Simulation summary

Within LAK on r²SCAN geometries, an O atom (bonded to 1 In and 3 Zn; to 1 In and 4 Zn without the defect; 3.90 Å from the defect) at interstitial H (charge -1; as H on metal; nearest metals Zn at 1.6 Å, Zn at 1.9 Å, In at 2.7 Å, Zn at 2.9 Å and Zn at 2.9 Å) in indium zinc oxide (amorphous, 1 In per 3 Zn) (remark: such values missed their lab check; a learned potential made the glass; usually not the lowest form at this charge; includes a lasting rearrangement of the glass) is found to have a ¹⁷O quadrupole coupling constant (C_Q) of 2.73 MHz. Within HSE06 ΔSCF on r²SCAN+rVV10 geometries, an N atom (in C4H13N2OZr; bonded to 2 C and Zr; accepting an H bond from O; one of 2 alike) of the adsorbed product of the step O-Zr(NMe2)3* + H2O → O-Zr(NMe2)2(OH)* + HNMe2 (earlier: Zr(NMe2)4 binds at O-H and loses NMe2 as HNMe2) on α-cristobalite SiO2(101) with 4.9 single silanols per nm² (coverage 0.61 per nm²) (remark: not checked against measurements; the product may have lower forms) is found to have a nitrogen 1s binding energy minus that of nitrogen bonded to 2 carbon atoms and one zirconium atom in gaseous Zr(NMe2)4 of 0.60 eV. Within HSE06-D3//r²SCAN+rVV10, chlorine adatom on the clean In₀.₅Ga₀.₅As (110) surface (areal density of adsorbates: 0.69 nm⁻²) (remark: the same calculation in r2SCAN+rVV10 missed its lab check; the alloy is an ordered stand-in) is found to have an E_slab+ads − E_slab − E_ads,free of -2.61 eV and an adsorption energy per half Cl₂ molecule consumed, free Cl₂ as reference of -1.29 eV. monoclinic (P21/c) Hf0.5Zr0.5O2 with Ce on 6.25% of the cation sites (clamped to the polar phase's (001) plane at 0% biaxial strain, in its own lowest orientation, one quasi-random Hf15Zr15Ce2O64 cell) was studied in r²SCAN+rVV10 (remark: not checked against measurements), where its energy difference from the polar Pca2_1 film, E − E_film(Pca2_1) equals -19.1 meV per formula unit.